a polar tetragonal (P4mm) PbTiO3(001) slab between the (001) faces of two short-circuited iridium electrodes (17 cation planes thick, ending in PbO, fcc Ir strained to fit the film, abrupt single-domain model) was studied in PBEsol on r²SCAN+rVV10 geometries (remark: not checked against measurements), where its out-of-plane internal field E_int in the film (positive if parallel to the polarization) equals 0.5 MV/cm.
A C atom (in C2H6Al; bonded to 3 H and Al) of the adsorbed product of the step AlMe3 → AlMe2* + Me* on clean Mo(110) surface (coverage 0.89 per nm²) was studied in r²SCAN ΔSCF on r²SCAN+rVV10 geometries (remark: not checked against measurements; the product may have lower forms), where its chemical shift of the carbon 1s binding energy relative to carbon bound to 3 H and Al in vapour-phase trimethylaluminium, after adding the work function that the surface has before adsorption equals -1.51 eV, its initial-state part of the C 1s shift (relative to C bonded to 3 H and Al in gaseous AlMe3, after adding the adsorbate-free surface's work function) equals 0.63 eV and its final-state (screening) part of the C 1s shift (relative to C bonded to 3 H and Al in gaseous AlMe3, after adding the adsorbate-free surface's work function) equals -2.14 eV.
Bis(cyclopentadienyl)dihydridomolybdenum adsorbed on a full inhibitor layer of acetylacetone (enol) (bound by Hacac + OH* → C5H7O2* + H2O; 3.6 per nm²) on amorphous Al2O3 with 7.2 OH per nm² (1.11 nm² cell) was studied in optB88-vdW//r²SCAN+rVV10 (remark: not checked against measurements; one patch of a glass that a learned potential made; the slab has a lower form), where its adsorption energy for molecular (undissociated) adsorption, negative if favorable equals -0.80 eV.
the reaction Mo(CO)6* → Mo(CO)5* + CO* on Si-terminated tetragonal MoSi2(112) precovered with 15.7 Si per nm² (1.65 nm² cell) was studied in harmonic transition-state theory on r²SCAN+rVV10//rev-vdW-DF2 (remark: the same calculation in rev-vdW-DF2 missed its lab check on clean surfaces' barriers; the barrier may be far too high, as the path may not begin at the reactant's lowest pose; the surface itself rearranges; the layer rearranges into a lower form than its reference; the search may have missed a lower arrangement of the layer; the layer is metastable; the barrier may be far too high, as the top wasn't joined to the reactant; no saddle, as the path falls straight to the products), where its log10 of the reaction probability per gas-surface collision at 300 °C equals 0.0.
Within PBEsol ΔSCF on r²SCAN+rVV10 geometries, a C atom (in C8H21HfN2O2; bonded to 3 H and N; one of 2 alike) of the adsorbed product of the step O-Hf(NEtMe)3* + glycol → O-Hf(NEtMe)2(OCH2CH2OH)* + HNEtMe (earlier: Hf(NEtMe)4 binds at O-H and loses NEtMe as HNEtMe) on (101)-oriented α-cristobalite SiO2 with a single-silanol surface concentration of 4.9 × 10¹⁴ cm⁻² (coverage 0.61 per nm²) (remark: not checked against measurements; the product may have lower forms) is found to have a binding-energy offset of the C 1s photoemission line from that of C bonded to one N and 3 H in Hf(NMeEt)4 gas of 0.18 eV.
an interstitial O2 molecule in amorphous In-Ga-Zn oxide (In:Ga:Zn = 1:1:4) (mean over sites beside voids, Fermi level at the conduction band minimum, against O2 gas) was studied in HSE06 (relaxed in HSE06) (remark: a learned potential made the glass; not checked against measurements, and a related check on crystals missed; without dispersion), where its E^f (q = 0) equals 0.97 eV, its E^f (q = -1) equals 0.12 eV and its E^f (q = -2) equals -0.25 eV.
A Ga atom (bonded to 4 O; 3.47 Å from the defect) at an O vacancy holding two H (charge 0; as two H on metals; the missing O was bonded to 3 In and 1 Ga; nearest metals Ga at 1.7 Å, In at 2.1 Å, In at 2.3 Å, In at 2.6 Å and Zn at 3.4 Å) in amorphous form of InGaZnO4 was studied in HSE06 on r²SCAN geometries (remark: such values missed their lab check; a learned potential made the glass), where its ⁷¹Ga quadrupolar coupling constant C_Q equals 26.6 MHz.
Within RPBE on rescaled r²SCAN geometries, a free-standing 0.21 nm thick (110) film of RuSi (space group Pm-3m) (1 atomic layer, 300 K, current along [001]) (remark: not checked against measurements) is found to have a ballistic-limit G/W of 3.47 G₀/nm, a ballistic electrical conductance divided by cross-section area of 1.29 ×10¹⁵ S/m², a ballistic conductance per unit area relative to bulk of 2.90, a conductivity relative to bulk at the same constant relaxation time of 1.48 and a ratio of majority-spin to total ballistic conductance of 40 %.
the Σ83(119)[1-10] symmetric tilt grain boundary in fcc iridium was studied in DFT-r2SCAN, where its radius of the largest interstitial hole, to the nearest nucleus equals 2.26 Å.
Within DFT-HSE06, iron incorporated on the silicon sublattice (Fe(Si)) in β-Si3N4 (charge -1, spin 5/2, about Cs symmetry, nucleus: Fe with 4 N at 1.89 to 1.90 Å, part of the defect and with the most spin) (remark: transition-metal guests' couplings missed their lab check; the orbital term is left out, and may be large) is found to have a principal component of the ⁵⁷Fe hyperfine tensor (smallest in absolute value) of -14.7 MHz, a ⁵⁷Fe hyperfine coupling constant A2 (principal values A1, A2, A3 in order of magnitude) of -15.2 MHz, a principal ⁵⁷Fe hyperfine coupling constant of largest magnitude of -15.5 MHz and a core polarisation contribution to the ⁵⁷Fe Fermi contact coupling of -27.1 MHz.
Within ωB97X-D3(BJ), the gas-phase silylation Pt(CH3)2(CO)2 + SiH4 → Pt(SiH3)(CH3)(CO)2 + CH4 is found to have a S(products) − S(reactants) at 298 K and 1 bar of -4.1 J/(mol K) and a zero-point energy difference (products minus reactants) of 5.2 kJ mol⁻¹.
Within r²SCAN on HSE06 geometries, a vacant indium site (Va(In)) in bixbyite In2O3 (space group Ia-3, #206) (charge -2, spin 1/2, on the In site with 6 O at a mean 2.19 Å, about C1 symmetry, nucleus: In with 6 O at 2.11 to 2.24 Å, 2.23 Å from the atom with the most spin) (remark: this charge is never the stable one; the isotropic part lacks core polarization) is found to have an isotropic hyperfine coupling constant a_iso for ¹¹⁵In of -148 MHz and an axial component of the ¹¹⁵In hyperfine tensor, (A∥ − a_iso)/2 of 1.01 MHz.
Within r²SCAN-D4//ωB97X-D3(BJ), the gas-phase protolysis IrF6 + HI → IrF5I + HF (remark: the same calculation in ωB97M-V missed its lab check on activation energies; strong spin-orbit coupling is left out) is found to have a transition-state enthalpy at 298 K (relative to the separated reactants, quartet path, step 1 of 2) of 27.5 kJ/mol.
Zr substituting for Hf at a (011)-oriented head-to-tail 90° domain wall in ferroelectric orthorhombic Hf0.5Zr0.5O2 (Pca21) (a twin that exchanges b and c, by the operation (a,c,b), cations ordered in planes that alternate along a, charge 0, defect at (0, 0, 0) of the non-polar parent's cell, one defect per 75 Å² of wall, wall moving with oxygen staying in its cation tetrahedron) was studied in r²SCAN+rVV10 (remark: not checked against measurements), where its energy barrier for the domain wall to step through the defect in the easier direction equals 0.060 eV, its energy barrier for the domain wall to step through the defect in the harder direction equals 0.074 eV, its overall DW propagation barrier across the defect site (easier direction) equals 0.077 eV, its overall DW propagation barrier across the defect site (harder direction) equals 0.081 eV and its pristine-wall migration barrier for the same area of wall equals 0.067 eV.
gaseous Si(GeH3)F3 was studied in PBE0-D3(BJ), where its permanent electric dipole moment equals 2.10 D, its E(HOMO) equals -9.27 eV, its theoretical ΔE_HOMO-LUMO equals 8.71 eV, its zero point energy equals 86.5 kJ mol⁻¹, its standard absolute molar entropy, 298 K equals 351 J/(mol K) and its ω of the strongest IR band (harmonic) equals 957 cm⁻¹.
Within scalar-relativistic ωB97M-V, an isolated pair of neutral Rh and Hf atoms (lowest electronic state found, relative to the separate atoms) (remark: not checked against measurements) is found to have a potential energy of interaction with the atoms 0.35 Å apart of 10750.1 eV, a potential energy of interaction with the atoms 0.4 Å apart of 7343.1 eV, a potential energy of interaction with the atoms 0.45 Å apart of 5108.2 eV, a potential energy of interaction with the atoms 0.5 Å apart of 3581.7 eV, a potential energy of interaction with the atoms 0.6 Å apart of 1894.5 eV and a potential energy of interaction with the atoms 0.7 Å apart of 1073.2 eV.
GaMe3 adsorbed on hydroxylated monoclinic HfO2(-111), with 2.3 terminal OH, 2.3 bridging OH and 2.3 H2O per nm² (coverage 0.76 per nm², intact) was studied in RPBE-D3//r²SCAN+rVV10 (remark: not checked against measurements; a bond of the surface opens), where its adsorption energy (negative if bound) equals -0.75 eV.
Within r²SCAN ΔSCF, the O atom (of those within 4 Å) whose 1s level changes most at an O vacancy (charge +2) in amorphous indium-zinc oxide (1:1 In:Zn) (remark: not checked against measurements; a learned potential made the glass; some sites aren't minima in HSE06; some sites include a lasting rearrangement of the glass) is found to have an intersite spread in the chemical shift of the O 1s photoelectron binding energy (1σ, 16 sites) of 0.41 eV.
a pair of neutral Si and Cl atoms in vacuum (lowest electronic state found, relative to the separate atoms) was studied in scalar-relativistic ωB97M-V (remark: not checked against measurements), where its potential energy of interaction with the atoms 0.9 Å apart equals 101.7 eV, its potential energy of interaction with the atoms 1 Å apart equals 68.56 eV, its potential energy of interaction with the atoms 1.1 Å apart equals 44.28 eV, its potential energy of interaction with the atoms 1.2 Å apart equals 27.00 eV, its potential energy of interaction with the atoms 1.3 Å apart equals 15.25 eV and its potential energy of interaction with the atoms 1.4 Å apart equals 7.512 eV.
amorphous indium gallium zinc oxide (In:Ga:Zn = 10:1:1 in atomic ratio) with interstitial hydrogen (charge -1, with H bonded to In at 1.76 Å, and 2.68 Å from the nearest O) was studied in DFT-r2SCAN (remark: a learned potential made the glass; this method's wavenumbers just missed their lab check), where its top harmonic frequency among the H vibrations equals 1643 cm⁻¹ and its Bader charge of H equals -0.39 e.
Within r²SCAN with spin–orbit coupling, 1T-NiTe2 (space group P-3m1, #164) (r2SCAN structure) (remark: without dispersion, so weakly bound layers or chains may lie too far apart) is found to have a ballistic-limit conductance per cross-sectional area, current crossing the (0001) plane of 0.482 ×10¹⁵ S/m², a ballistic-limit conductance per cross-sectional area, current crossing the (10-10) plane of 0.483 ×10¹⁵ S/m², a ballistic-limit conductance per cross-sectional area, current crossing the (11-20) plane of 0.491 ×10¹⁵ S/m² and a ballistic-limit conductance per cross-sectional area, current crossing the (10-11) plane of 0.472 ×10¹⁵ S/m².
the reaction CH3CH2CH2CH2* → CH3CH2CH2CH* + H* on Si-terminated NbSi2(10-12) was studied in rev-vdW-DF2 (remark: this method missed its lab check; the barrier may be too low, as DFT didn't follow the whole path), where its transition-state energy relative to the adsorbed reactant equals 0.89 eV.
the gas-phase reaction PtMe2(cod) + HF → PtMeF(cod) + CH4 (cod: 1,5-cyclooctadiene) was studied in ωB97M-V//PBE0-D3(BJ) (remark: not checked against measurements; the barrier from the reactants' complex may be much higher), where its HTS − ΣH(separated reactants) at 298 K, one step equals 80.4 kJ mol⁻¹, its Gibbs free energy of activation at 298 K and 1 bar (one step, relative to separated reactants) equals 123 kJ mol⁻¹, its Gibbs free energy of activation at 500 K and 1 bar (one step, relative to separated reactants) equals 153 kJ mol⁻¹ and its Gibbs free energy of activation at 700 K and 1 bar (one step, relative to separated reactants) equals 183 kJ mol⁻¹.
Within RPA on r²SCAN's orbitals, an extra Na atom in amorphous Zn2SiO4 (charge +1, mean over cells) (remark: not checked against measurements; a learned potential made the glass; may be too low, as a lower state was found; from 1 of 2 cells) is found to have a ΔEm relative to r2SCAN for migration 10 Å from the lowest site of 0.02 eV.
Within transition-state theory on RPBE//r²SCAN+rVV10, the reaction Cl(g) + H* → HCl(g) (abstraction by a radical) at a surface Si atom at a step's edge on H-terminated Si(001)-(2×1) with nonrebonded SB steps (4.73 nm² cell) (remark: r2SCAN+rVV10 missed its lab check on barriers; a barrierless path may exist; an electron probably moves on adsorption; other bonds change too; the surface has already gained unpaired spins) is found to have a common logarithm of the rate constant in s⁻¹ for the adsorbed reactant to cross the barrier at 400 °C of 7.6, a common logarithm of the rate constant in s⁻¹ for the adsorbed reactant to cross the barrier at 600 °C of 9.1, a common logarithm of the rate constant in s⁻¹ for the adsorbed reactant to cross the barrier at 800 °C of 10.1 and a common logarithm of the rate constant in s⁻¹ for the adsorbed reactant to cross the barrier at 1000 °C of 10.7.
Within scalar-relativistic ωB97M-V, an isolated pair of neutral Ca and Os atoms (lowest electronic state found, head-on collision, by centre-of-mass energy) (remark: not checked against measurements; lacks spin-orbit coupling, which matters here) is found to have a closest-approach distance at 1 eV of 1.896 Å, a closest-approach distance at 3 eV of 1.733 Å, a closest-approach distance at 10 eV of 1.524 Å, a closest-approach distance at 30 eV of 1.315 Å and a closest-approach distance at 100 eV of 1.066 Å.
Within RPBE//rev-vdW-DF2, Si(CH3)3(a) → Si(CH3)2(a) + CH3(a) on the nickel (111) surface is found to have a transition-state energy relative to the adsorbed reactant of 0.49 eV.
Within RPBE on r²SCAN geometries, one impact of a neutral 50 eV Ar atom on Si(100)-(2×1) with Cl-saturated dimers (1 Cl on each dimer Si) (incident along the normal, aimed at a point 0.1 Å from the highest atom, which is Cl, on a line that passes 0.10 Å from Cl 1.9 Å above the top and 0.67 Å from Si at the top, slab at 0 K) (remark: not checked against measurements; one trajectory, not a mean) is found to have a post-impact energy of the relaxed slab and all species leaving it, kinetic energy excluded, with respect to the original slab and the isolated projectile of 9.10 eV.
The etch step PF3(g) → F (on 3 Sr and 1 Ti) + PF2 (on 1 O and 2 Sr) (PF3 breaking its P-F bond) on SrTiO3(001) (tetragonal phase, SrO termination, no adsorbates) (1.21 nm² cell) was studied in ωB97M-V//r²SCAN+rVV10 (remark: not checked against measurements; the path starts from an adduct; the saddle covers only a later part of the step; the saddle may be that of another motion), where its forward activation energy, relative to the initial state (IS) equals 0.09 eV, its ETS relative to the separated reactants equals -2.76 eV and its overall barrier (largest rise from any state to a later one) equals 0.09 eV.
An O atom (bonded to 1 Si at 1.61 Å and 1 Hf at 2.01 Å with an angle of 141°; 0.1 Å into the amorphous SiO2 from the SiO2/HfO2 interface nearest the channel's lower face) in a stack of HfO2/SiO2 on Si0.75Ge0.25(001) strained to Si was studied in PBEsol ΔSCF on HSE06 geometries (remark: atoms' shifts narrowly missed their lab check; one small model of the interface; the alloy is an ordered stand-in), where its O 1s binding energy shift with respect to the average peak position within the amorphous SiO2 on the upper surface of the channel equals -1.31 eV, its initial-state term of the O 1s XPS chemical shift, measured from the mean peak position within the amorphous SiO2 layer on the upper channel surface equals -0.68 eV and its screening contribution to the O 1s binding-energy shift, referenced to the average inside the amorphous SiO2 on top of the channel equals -0.63 eV.
the gas-phase reaction Mo(NEtMe)5 → MoH(NEtMe)4 + MeN=CHMe was studied in transition-state theory on r²SCAN-D4//PBE0-D3(BJ) (remark: not checked against measurements), where its log10(k∞/s⁻¹) at 200 °C equals 0.1, its log10(k∞/s⁻¹) at 300 °C equals 2.3 and its log10(k∞/s⁻¹) at 400 °C equals 3.9.
Within rev-vdW-DF2, the reaction Rh(cyclo[CH2CHCHCHCHCH])(EtCp)* → Rh(EtCp)* + cyclo[CH2CHCHCHCHCH]* on Rh(111) (remark: an earlier saddle may be higher) is found to have a Rh-C bond length in the transition state (breaking bond) of 3.05 Å, an imaginary frequency of the transition state (magnitude, rigid slab) of 58 cm⁻¹, a transition-state net Bader charge of the adsorbate of -0.17 e and a ΔZPE‡ (forward) of 0.01 eV.